Computed values

According to HISS, Al₅Rh₃ [Fmm2] has a DOS near EF (about ±0.2 eV) of 0.306 states/eV per atom.